With transition-state theory on r2SCAN+rVV10, we obtain for the etch step (*Si)(*SiH)2Si(OCH3) + HF(g) → (*Si)(*SiH)SiF(OCH3) + *SiH2 (HF breaking the Si-Si chain bond) on Si(110), with one H on each top Si atom (1.25 nm² cell) (remark: this method missed its lab check on barriers) a log₁₀ of the barrier-crossing rate (s⁻¹ per free site) from the gas phase at 25 °C and 1 Torr of -19.9, a log₁₀ of the barrier-crossing rate (s⁻¹ per free site) from the gas phase at 250 °C and 1 Torr of -10.2, a log₁₀ of the barrier-crossing rate (s⁻¹ per free site) from the gas phase at 600 °C and 1 Torr of -4.9, a log10 of the rate constant in s⁻¹ for passage from the adsorbed state through the TS at 25 °C of -15.7, a log10 of the rate constant in s⁻¹ for passage from the adsorbed state through the TS at 250 °C of -3.6 and a log10 of the rate constant in s⁻¹ for passage from the adsorbed state through the TS at 600 °C of 2.9. Calculations on the nonpolar Pbcn phase of Hf0.5Zr0.5O2 with 6.25% cation-site Al and 3.12% anion-site H substitution (0 GPa, Hf15Zr15Al2O62H2 quasirandom supercell, single configuration) with r2SCAN+rVV10 (remark: not checked against measurements) yield an energy relative to the polar o-phase (Pca2_1) of 75.3 meV per formula unit. Calculations on the silylation channel of the gas-phase GeCl4 + Si2Cl6 reaction leading to GeCl3SiCl3 + SiCl4 with PBE0-D3(BJ)//ωB97X-D3(BJ) (remark: not checked against measurements) yield a H(TS) − H(separated reactants) at 298 K on the singlet (S = 0) surface of 290.2 kJ mol⁻¹. With r2SCAN, we obtain for BeTe (space group F-43m) (in shear on (111) along [1-10], other stresses relaxed) a linear-elastic shear modulus of 36 GPa. Calculations on a surface Mo atom (bonded to 10 Mo, and to F of the adsorbate; level with the adsorbate-free surface's top heavy atom; one of 5 alike) beside reacted SF4 (split into S (on Mo) and 4 × F (on Mo)) on bare Mo(110) (coverage 0.89 per nm²) with r2SCAN ΔSCF on r2SCAN+rVV10 geometries (remark: its lab check passed, but had no case like this; other products may be lower) yield a binding energy of the Mo 3d5/2 photoemission line (zero at the Fermi level, calibrated using one measured line) of 227.81 eV, a Mo 3d5/2 binding energy shift relative to the substrate peak of -0.08 eV, an initial-state contribution to the Mo 3d5/2 core-level shift relative to the substrate peak of 0.02 eV and a Mo 3d5/2 final-state shift vs. the substrate line of -0.10 eV. Calculations on the reaction O-Ge(OEt)3* + Te(SiMe3)2 → O-Ge(OEt)2(Te(SiMe3))* + SiMe3(OEt) (ligand swap with a co-reactant; following O-H* + Ge(OEt)4 → O-Ge(OEt)3* + EtOH; the grafted Ge is bonded to one O of the surface) on α-cristobalite SiO2(101) with 4.9 single silanols per nm² (1.63 nm² cell) with r2SCAN+rVV10 (remark: not checked against measurements) yield a binding energy of the reactant to the surface (negative if bound) of -0.69 eV, a net energy change from isolated reactants to isolated products of -0.80 eV, an E_rxn at the preferred site among those considered (non-interacting reactants to non-interacting products) of -0.93 eV, a relative energy of the adsorbed product state before desorption (separated reactants = 0) of -1.40 eV and an energy cost of releasing the product molecule from the surface into the gas phase of 0.60 eV. With RPBE on r2SCAN geometries, we obtain for Cu at an Ta site in a-Ta50Si20N30 (sample mean, one value per site) (remark: not checked against measurements; a learned potential made the glass; only 1 site gave a value; sites were chosen for an easy hop of the host's atom) a vacancy binding energy, Eb, with a neighbouring Ta vacancy (positive if attractive) of -0.38 eV. Calculations on N2H4* → NH2NH* + H* on EtCp-precovered Ir(211) (1.6 EtCp/nm²) (1.82 nm² of surface per periodic cell) with harmonic transition-state theory on optB88-vdW//rev-vdW-DF2 (remark: the same calculation in rev-vdW-DF2 missed its lab check on clean surfaces' barriers; any barrier to entering the layer is left out) yield a log10 of the reactive sticking probability at 300 °C, assuming no blocking by the layer of 0.0. With rev-vdW-DF2, we obtain for the band of the Hf-O stretch of O bonded to Al and Hf (mixed with the antisymmetric Al-O stretch of O bonded to three Al and Hf; Al-O stretch of O bonded to three Al and Hf; one mode per cell) at the reacting site after the step HfCl3* → HfCl2* + Cl* (earlier: HfCl4 dissociates at its bond to Cl) on Al2O3(0001) (α phase, bare surface) (cell covering 1.4 square nanometres) (remark: not checked against measurements; other bonds also changed, which the equation doesn't show; the product may have lower forms; less sure, as it couples to atoms that were held) an IR intensity per cell with the field normal to the surface of 72 km/mol. Calculations on the 13 non-hydroxyl O atoms (those within 4 Å of the defect) at interstitial H (charge +1; as a hydroxyl; nearest metals Zn at 2.4 Å, Zn at 2.5 Å, Zn at 2.5 Å, Ga at 3.0 Å and Zn at 3.0 Å) in amorphous Ga-Zn oxide (Ga:Zn = 1:1) with r2SCAN (remark: not checked against measurements; a learned potential made the glass; without the cell's charged background, about 0.2 eV higher per unit of positive charge) yield a site-averaged initial-state O 1s CLBE shift relative to the same sites without the defect of 0.15 eV. With HSE06//r2SCAN+rVV10, we obtain for initially bare rutile SnO2(110), after replacing 4.7 O per nm² by S (1.29 nm² cell) (remark: sensitive to the slab's thickness) a change in the vacuum level from the unmodified surface, with potentials aligned deep in the slab of -0.53 eV. Calculations on one He atom in a-WO3 with r2SCAN+rVV10 (remark: not checked against measurements; a learned potential made the glass; its cells are open ones, with large voids; in some cells the top is approximate, as no saddle converged, or counted from a lower form of the glass, or the barrier is only a lower bound for its path, or a lower path may be missing) yield a 3-cell median of the bottleneck energy on the easiest diffusion path through the glass, relative to the most stable site of 0.01 eV and an activation energy for diffusion with ZPE correction (peak of the most favourable route through the glass, measured from the lowest-energy site, median across 3 cells) of 0.00 eV. Calculations on a titanium interstitial defect (Ti_{i}) in bromellite (beryllium oxide) (lowest-energy state along the hop path) with HSE06 (remark: the supercell may bias an open shell's anisotropy; not checked against measurements) yield a lowest eigenvalue of the elastic dipole tensor in charge state +2, with the Fermi level at the VBM (positive for lattice expansion) of 24.9 eV, a middle of the three eigenvalues of the elastic dipole P, charge state q = +2, Fermi level pinned at the VBM, P > 0 for expansion of 25.3 eV and an elastic dipole tensor, max. principal value (q = +2, EF at VBM, > 0 for expansion) of 32.0 eV. Calculations on wurtzite ZnO with zirconium substituted on 2.08% of cation sites and a compensating cation-vacancy concentration of 2.08% of cation sites (stress-free, single Zn46ZrO48 special quasirandom structure, collective polarization reversal through the hexagonal-BN-like intermediate) with LDA (remark: not checked against measurements) yield a ferroelectric switching barrier of 97.7 meV per formula unit, an energy offset of the reversed-polarization state from the starting state, without dopant migration of 2.6 meV per formula unit and a ferroelectric polarization Ps along c, half of the total reversal 2P_s of 82.3 μC/cm². With transition-state theory on RPBE with r2SCAN+rVV10's prefactor, we obtain for a single Mo adatom at an A step (with a square microfacet) of Mg(0001) (remark: the same calculation in r2SCAN+rVV10 missed its lab check on barriers; the adatom is metastable, as it's lower once it enters or rearranges the surface) a rate constant k(25 °C) per path for hops along the step's lower edge of 1.7e+06 s⁻¹, a rate constant k(100 °C) per path for hops along the step's lower edge of 2.9e+07 s⁻¹, a rate constant k(250 °C) per path for hops along the step's lower edge of 7.6e+08 s⁻¹ and a rate constant k(400 °C) per path for hops along the step's lower edge of 4.6e+09 s⁻¹. With r2SCAN+rVV10, we obtain for free-standing defect-free H-phase MoS2 monolayer with one Li adatom, at 6% biaxial tensile strain (remark: not checked against measurements; assumes that the spin changes freely) a penetration barrier through the sheet from the landing site of 3.00 eV.